Relaxed structures from a DFT study of interstitial Ni at the In core of the 90° Shockley partial in InP (F-43m)

They can include metastable forms and reference structures, such as a clean host or a free molecule. Learned potentials proposed many of the starting structures, and made any amorphous part.

The defect in the dipole's cell (In288NiP288, charge -2), relaxed in r2SCAN:
577
Lattice="20.4103 -20.5032 0.021 22.9027 20.5032 -0.0398 0 0 16.707" pbc="T T T"
P 21.225 -17.519 0.039
In 23.613 -16.652 0.028
P 16.281 -14.091 0.032
P 23.513 -14.091 0.017
In 18.698 -13.239 0.025
P 11.413 -10.669 0.033
P 18.672 -10.675 0.015
In 13.838 -9.804 0.012
In 21.086 -9.821 0.009
P 21.132 -7.259 0.002
In 8.942 -6.384 0.022
In 16.326 -6.397 0.002
In 30.71 -6.429 0.001
P 37.692 -3.919 0.012
P 8.839 -3.832 0.017
P 16.475 -3.842 -0.003
In 3.971 -2.987 0.027
P 39.781 -0.449 -0.003
In 8.18 0.389 0.007
P 36.891 2.934 0.031
P 14.993 3.117 -0.002
In 39.299 3.849 0.012
In 17.374 3.909 -0.009
P 17.435 6.449 -0.003
P 24.595 6.426 -0.014
P 31.884 6.354 0.024
In 34.308 7.247 0.007
In 19.827 7.294 -0.009
In 27.02 7.264 -0.011
P 12.646 9.774 -0.02
P 19.832 9.843 0.001
P 27.047 9.825 -0.006
In 15.037 10.63 0.016
In 22.232 10.693 -0.005
In 29.469 10.676 0.004
P 22.182 13.246 0.003
P 29.432 13.238 -0.01
In 17.389 14.041 -0.001
In 24.586 14.099 -0.005
P 24.465 16.652 -0.004
In 19.642 17.496 -0.001
P 3.579 -0.446 0.082
In 1.172 0.434 0.066
In 31.887 3.767 0.064
P 15.004 13.176 0.057
In 33.202 -3.079 0.222
In 14.652 0.599 0.152
P 33.948 -0.614 0.837
In 12.132 0.458 1.239
P 35.975 -0.616 1.81
P 12.736 -3.711 1.942
P 29.996 -0.496 1.918
In 12.666 -6.294 2.04
P 27.216 -3.863 2.045
In 29.617 -3.04 2.043
P 22.94 -0.422 2.041
In 25.383 0.449 1.959
P 25.707 2.996 2.042
In 28.169 3.818 2.042
In 6.732 3.915 2.048
P 17.63 -17.51 2.132
In 20.035 -16.651 2.127
P 19.911 -14.094 2.111
P 27.077 -14.045 2.072
In 15.023 -13.276 2.119
In 22.315 -13.241 2.104
P 15.031 -10.692 2.106
P 22.282 -10.682 2.094
P 29.448 -10.694 2.078
In 31.857 -9.907 2.079
In 10.213 -9.768 2.125
In 17.456 -9.828 2.104
In 24.68 -9.815 2.09
P 31.843 -7.373 2.071
P 17.51 -7.259 2.103
P 24.714 -7.261 2.079
P 10.229 -7.182 2.109
In 19.936 -6.404 2.09
In 27.117 -6.42 2.07
P 5.227 -3.824 2.126
P 20.089 -3.842 2.088
In 36.512 -3.124 2.117
In 22.513 -2.962 2.061
In 7.647 -2.92 2.144
In 15.261 -2.923 2.059
P 15.928 -0.44 2.111
In 4.8 0.432 2.143
In 18.297 0.436 2.101
In 40.863 0.441 2.109
P 11.367 2.938 2.076
P 4.38 2.975 2.089
P 18.506 2.993 2.081
In 35.543 3.703 2.098
In 13.737 3.876 2.082
In 20.899 3.867 2.077
P 35.503 6.31 2.085
P 13.823 6.423 2.086
P 21 6.423 2.083
P 28.242 6.389 2.068
In 16.223 7.247 2.088
In 30.677 7.238 2.114
In 9.071 7.266 2.051
In 23.405 7.283 2.081
P 16.235 9.794 2.1
P 23.433 9.841 2.088
P 30.702 9.821 2.093
In 18.622 10.67 2.094
In 25.845 10.695 2.086
P 18.572 13.222 2.105
P 25.81 13.255 2.088
In 20.961 14.089 2.091
In 28.226 14.12 2.087
P 20.833 16.643 2.095
In 23.221 17.51 2.079
P 22.867 20.059 2.086
In 34.226 -6.546 2.194
P 7.239 -0.385 2.219
P 33.023 2.88 2.21
P 34.165 -4.015 2.343
In 32.313 0.4 2.518
Ni 11.003 1.197 3.376
P 12.356 -0.45 3.867
In 28.816 0.418 3.98
P 30.623 -4.089 4.112
P 23.667 -3.845 4.147
In 26.074 -2.986 4.127
In 11.618 -2.892 4.117
P 26.426 -0.44 4.098
P 39.568 -0.437 4.115
In 37.072 0.405 4.118
P 14.922 2.971 4.149
In 24.512 3.856 4.142
P 10.255 6.46 4.144
P 21.228 -17.521 4.213
In 23.624 -16.663 4.206
P 16.27 -14.111 4.201
P 23.502 -14.107 4.193
In 18.688 -13.254 4.197
In 25.894 -13.247 4.182
P 11.418 -10.684 4.205
P 18.67 -10.691 4.187
P 25.845 -10.697 4.176
In 28.246 -9.879 4.168
In 13.83 -9.775 4.185
In 21.082 -9.834 4.181
P 21.13 -7.274 4.172
P 28.237 -7.34 4.16
P 13.857 -7.188 4.157
In 30.653 -6.606 4.164
In 16.305 -6.365 4.186
In 23.534 -6.401 4.162
In 9.029 -6.251 4.202
P 37.668 -3.878 4.244
P 16.425 -3.799 4.185
P 9.06 -3.647 4.203
In 3.94 -2.985 4.201
In 18.894 -2.962 4.171
P 3.558 -0.442 4.19
P 19.367 -0.431 4.229
In 1.143 0.429 4.197
In 14.735 0.403 4.186
In 21.797 0.442 4.165
In 8.539 0.68 4.2
P 29.351 2.94 4.151
P 22.088 2.994 4.156
P 36.844 2.962 4.174
P 7.804 3.153 4.182
In 17.309 3.841 4.162
In 39.279 3.826 4.166
In 10.216 3.903 4.176
P 17.404 6.398 4.177
P 24.617 6.419 4.159
P 31.871 6.361 4.224
In 34.309 7.227 4.18
In 12.647 7.277 4.166
In 19.798 7.267 4.171
In 27.041 7.273 4.16
P 12.64 9.813 4.164
P 19.817 9.823 4.183
P 27.08 9.844 4.167
In 15.047 10.612 4.197
In 22.217 10.687 4.175
In 29.502 10.725 4.179
P 15.02 13.144 4.239
P 22.167 13.242 4.182
P 29.509 13.307 4.168
In 17.377 14.074 4.199
In 24.571 14.097 4.172
P 24.44 16.652 4.171
In 19.614 17.525 4.171
In 31.845 3.78 4.288
In 32.919 -3.146 4.41
P 32.2 -0.656 4.927
P 30.162 -0.669 5.858
In 11.018 0.613 5.854
In 27.094 -6.458 6.249
P 27.155 -3.907 6.224
P 20.099 -3.849 6.247
In 29.556 -3.16 6.184
In 22.523 -2.975 6.245
P 36.053 -0.453 6.249
P 7.142 -0.368 6.18
P 22.952 -0.437 6.248
In 40.783 0.422 6.23
In 25.364 0.453 6.229
P 25.694 3 6.239
In 20.893 3.85 6.242
In 28.143 3.838 6.228
P 13.842 6.437 6.244
In 9.064 7.278 6.232
In 23.406 7.272 6.246
In 28.225 14.117 6.249
P 22.839 20.075 6.228
P 17.593 -17.521 6.299
In 20.006 -16.67 6.294
P 19.894 -14.109 6.288
P 27.071 -14.038 6.295
In 22.3 -13.256 6.281
In 15.063 -13.238 6.292
P 15.048 -10.666 6.268
P 22.266 -10.696 6.273
P 29.441 -10.684 6.263
In 31.85 -9.887 6.276
In 10.219 -9.781 6.295
In 17.471 -9.821 6.274
In 24.663 -9.831 6.26
P 31.831 -7.357 6.277
P 17.524 -7.258 6.258
P 24.689 -7.279 6.254
P 10.231 -7.191 6.288
In 34.222 -6.529 6.335
In 19.947 -6.406 6.26
In 12.673 -6.319 6.276
P 5.221 -3.828 6.276
P 12.751 -3.736 6.276
In 36.443 -2.988 6.318
In 7.626 -2.888 6.258
In 15.251 -2.914 6.301
In 4.731 0.426 6.267
In 18.13 0.438 6.304
P 4.367 2.977 6.285
P 18.486 2.984 6.253
P 11.441 3.104 6.267
In 35.628 3.818 6.304
In 6.714 3.924 6.299
In 13.837 3.889 6.251
P 20.999 6.411 6.253
P 28.237 6.404 6.255
P 35.551 6.391 6.27
In 16.236 7.268 6.269
In 30.671 7.254 6.304
P 16.239 9.812 6.293
P 23.435 9.833 6.256
P 30.701 9.832 6.273
In 18.624 10.688 6.271
In 25.848 10.687 6.254
P 18.569 13.238 6.289
P 25.811 13.249 6.253
In 20.955 14.112 6.265
P 20.819 16.666 6.265
In 23.209 17.527 6.254
P 34.147 -4.009 6.421
P 15.671 -0.378 6.413
P 33.19 2.966 6.362
In 33.63 0.452 6.697
P 10.544 -0.471 8.089
In 29.18 0.397 8.141
P 26.657 -0.441 8.228
In 28.254 -9.844 8.349
P 28.255 -7.304 8.344
P 13.896 -7.246 8.338
In 23.539 -6.398 8.348
P 30.657 -3.965 8.316
P 16.486 -3.847 8.344
P 23.687 -3.838 8.334
In 18.93 -2.986 8.344
In 26.1 -2.963 8.321
In 11.282 -2.948 8.264
P 19.372 -0.452 8.336
P 39.674 -0.435 8.345
In 21.776 0.445 8.318
P 7.928 3.012 8.344
P 22.074 2.995 8.334
P 29.409 2.952 8.284
In 24.497 3.863 8.327
P 24.602 6.42 8.34
P 10.249 6.472 8.329
In 12.658 7.264 8.333
In 19.833 7.301 8.344
In 27.027 7.259 8.346
P 12.648 9.801 8.335
P 27.054 9.823 8.348
In 22.235 10.705 8.344
P 29.44 13.244 8.346
P 22.182 13.259 8.346
In 24.587 14.111 8.34
P 24.463 16.666 8.332
P 21.208 -17.528 8.384
In 23.596 -16.664 8.384
P 16.273 -14.106 8.384
P 23.5 -14.104 8.37
In 18.687 -13.249 8.379
In 25.875 -13.196 8.366
P 11.417 -10.685 8.389
P 18.668 -10.683 8.367
P 25.847 -10.655 8.357
In 13.841 -9.818 8.367
In 21.081 -9.827 8.362
P 21.129 -7.265 8.354
In 30.657 -6.496 8.357
In 8.948 -6.371 8.374
In 16.332 -6.402 8.354
P 37.632 -3.852 8.409
P 8.852 -3.813 8.364
In 3.97 -2.974 8.371
P 3.596 -0.43 8.382
In 37.196 0.34 8.435
In 1.155 0.423 8.353
In 8.154 0.439 8.357
P 36.86 2.926 8.374
P 15.015 3.117 8.353
In 31.893 3.76 8.441
In 39.264 3.826 8.361
In 10.287 3.935 8.356
In 17.388 3.914 8.35
P 31.887 6.349 8.387
P 17.444 6.456 8.356
In 34.317 7.225 8.375
P 19.838 9.85 8.354
In 15.038 10.658 8.379
In 29.474 10.678 8.364
P 14.988 13.198 8.425
In 17.355 14.108 8.369
In 19.593 17.524 8.353
In 33.006 -3.063 8.494
In 14.555 0.605 8.534
P 33.664 -0.706 8.878
In 12.074 0.604 9.816
P 12.759 -3.735 10.289
P 29.987 -0.512 10.35
In 25.413 0.436 10.317
P 27.077 -14.048 10.434
P 22.276 -10.686 10.45
P 29.448 -10.666 10.437
In 31.864 -9.882 10.439
P 31.854 -7.351 10.429
P 24.703 -7.266 10.439
In 19.94 -6.406 10.444
In 27.107 -6.428 10.433
In 12.672 -6.315 10.39
P 27.197 -3.875 10.417
P 20.098 -3.845 10.442
In 22.524 -2.964 10.42
In 29.596 -3.044 10.412
In 15.282 -2.93 10.408
P 22.96 -0.426 10.394
In 18.282 0.431 10.445
In 40.878 0.429 10.416
P 4.385 2.979 10.443
P 11.427 3.033 10.417
P 18.511 2.988 10.436
P 25.718 2.988 10.398
In 28.184 3.803 10.399
In 6.741 3.91 10.406
In 13.787 3.948 10.414
In 20.904 3.863 10.428
P 21.004 6.421 10.432
P 28.249 6.379 10.424
P 13.841 6.48 10.44
In 9.059 7.301 10.41
In 16.244 7.28 10.443
In 23.407 7.285 10.429
P 23.435 9.843 10.434
In 18.628 10.692 10.441
In 25.847 10.699 10.434
P 18.572 13.24 10.443
P 25.81 13.26 10.433
In 20.961 14.102 10.434
In 28.226 14.125 10.438
P 20.833 16.65 10.425
In 23.219 17.514 10.417
P 22.89 20.063 10.396
P 17.614 -17.518 10.479
In 20.015 -16.66 10.473
P 19.908 -14.1 10.463
In 15.022 -13.288 10.475
In 22.31 -13.245 10.457
P 15.036 -10.702 10.46
In 10.215 -9.774 10.477
In 17.458 -9.833 10.457
In 24.673 -9.818 10.451
P 17.515 -7.264 10.454
P 10.229 -7.183 10.461
In 34.219 -6.438 10.546
P 5.226 -3.818 10.471
In 7.648 -2.917 10.492
In 36.485 -2.876 10.504
P 15.91 -0.442 10.454
P 36.028 -0.397 10.544
In 4.779 0.432 10.483
In 35.575 3.651 10.49
P 35.512 6.281 10.451
In 30.687 7.222 10.482
P 16.241 9.823 10.458
P 30.706 9.811 10.452
P 34.152 -3.911 10.626
P 7.231 -0.377 10.569
P 33.053 2.834 10.561
In 32.398 0.312 10.778
P 12.346 -0.44 12.182
In 11.643 -2.899 12.443
In 28.822 0.422 12.376
In 37.419 0.411 12.435
P 23.504 -14.104 12.546
In 18.704 -13.239 12.55
In 25.896 -13.245 12.541
P 18.678 -10.679 12.543
P 25.851 -10.693 12.534
In 28.25 -9.867 12.532
In 13.831 -9.784 12.535
In 21.088 -9.825 12.537
P 21.134 -7.267 12.531
P 28.247 -7.329 12.521
P 13.861 -7.198 12.509
In 30.662 -6.584 12.518
In 16.308 -6.374 12.536
In 23.537 -6.394 12.524
P 30.649 -4.068 12.477
P 37.701 -3.867 12.54
P 16.433 -3.809 12.535
P 23.674 -3.841 12.514
In 3.937 -2.992 12.549
In 18.899 -2.966 12.522
In 26.083 -2.985 12.504
P 3.548 -0.449 12.528
P 26.431 -0.44 12.476
In 1.141 0.431 12.525
In 14.731 0.405 12.532
In 21.799 0.443 12.505
P 29.363 2.94 12.517
P 14.923 2.976 12.486
P 22.09 2.995 12.509
P 7.868 3.119 12.511
In 17.312 3.839 12.514
In 10.263 3.945 12.513
In 24.513 3.857 12.489
In 39.302 3.851 12.532
P 17.407 6.397 12.527
P 24.616 6.421 12.508
P 10.258 6.485 12.492
In 34.315 7.217 12.527
In 12.655 7.297 12.528
In 19.8 7.265 12.519
In 27.04 7.276 12.505
P 12.644 9.833 12.524
P 19.82 9.819 12.523
P 27.079 9.848 12.516
In 15.046 10.652 12.548
In 22.217 10.685 12.522
In 29.503 10.727 12.528
P 22.168 13.24 12.523
P 29.508 13.31 12.519
In 17.388 14.095 12.537
In 24.569 14.095 12.52
P 24.437 16.648 12.512
In 19.658 17.521 12.53
P 21.219 -17.52 12.561
In 23.614 -16.661 12.554
P 16.293 -14.09 12.559
P 11.418 -10.691 12.557
In 9.029 -6.243 12.552
P 9.067 -3.634 12.552
P 19.372 -0.435 12.565
P 39.842 -0.435 12.564
P 36.907 2.962 12.577
In 31.882 3.717 12.642
P 31.887 6.318 12.585
P 15.02 13.188 12.579
In 32.951 -3.107 12.732
In 8.354 0.6 12.687
P 32.289 -0.62 13.364
In 10.841 0.584 13.929
P 30.221 -0.632 14.247
In 29.61 -3.117 14.55
P 36.249 -0.464 14.535
P 19.91 -14.092 14.643
P 27.081 -14.062 14.641
In 15.071 -13.228 14.642
In 22.314 -13.242 14.636
P 15.05 -10.657 14.625
P 22.279 -10.682 14.628
P 29.454 -10.686 14.621
In 31.857 -9.87 14.638
In 10.216 -9.777 14.64
In 17.474 -9.815 14.628
In 24.676 -9.816 14.616
P 17.523 -7.254 14.616
P 24.708 -7.263 14.612
P 31.852 -7.333 14.632
P 10.228 -7.187 14.637
In 19.945 -6.402 14.616
In 27.115 -6.438 14.61
In 12.671 -6.319 14.619
P 27.206 -3.887 14.594
P 5.203 -3.847 14.628
P 20.093 -3.846 14.605
P 12.749 -3.736 14.616
In 22.515 -2.97 14.601
In 36.533 -3.013 14.626
In 7.614 -2.921 14.618
In 15.253 -2.93 14.647
P 7.002 -0.431 14.625
P 22.933 -0.432 14.601
In 4.632 0.423 14.649
In 18.149 0.435 14.64
In 25.335 0.466 14.576
In 40.964 0.452 14.636
P 4.37 2.981 14.626
P 11.418 3.016 14.573
P 18.484 2.982 14.606
P 25.69 3.009 14.591
In 20.891 3.85 14.592
In 6.739 3.891 14.625
In 13.804 3.852 14.586
In 28.137 3.858 14.569
P 13.833 6.408 14.595
P 20.995 6.41 14.605
P 28.233 6.418 14.604
P 35.558 6.406 14.63
In 30.674 7.249 14.64
In 9.072 7.268 14.601
In 16.224 7.256 14.615
In 23.402 7.271 14.595
P 16.234 9.804 14.631
P 23.428 9.83 14.608
P 30.7 9.829 14.621
In 18.626 10.666 14.614
In 25.841 10.681 14.605
P 18.585 13.214 14.615
P 25.798 13.241 14.605
In 20.97 14.09 14.62
In 28.213 14.103 14.6
P 20.852 16.641 14.62
In 23.237 17.514 14.615
P 22.961 20.07 14.621
P 17.625 -17.509 14.669
In 20.027 -16.651 14.655
In 34.243 -6.495 14.69
P 15.698 -0.396 14.733
In 35.672 3.839 14.651
P 34.202 -3.954 14.765
P 33.247 2.921 14.751
In 33.916 0.43 15.066
P 10.537 -0.506 16.25
In 29.12 0.435 16.457
In 11.26 -2.949 16.597
P 26.623 -0.425 16.576
In 37.377 0.389 16.615
P 29.396 2.977 16.631
In 25.892 -13.187 16.708
P 25.871 -10.64 16.705
In 28.281 -9.819 16.703
P 28.306 -7.265 16.698
P 13.888 -7.232 16.693
In 23.541 -6.392 16.7
P 30.792 -3.868 16.678
P 23.688 -3.832 16.687
In 18.919 -2.983 16.699
In 26.099 -2.953 16.665
P 19.366 -0.45 16.689
In 21.764 0.452 16.671
P 7.89 2.963 16.694
P 22.068 3 16.688
In 10.25 3.846 16.685
In 24.489 3.871 16.676
P 10.255 6.403 16.679
In 12.652 7.231 16.687
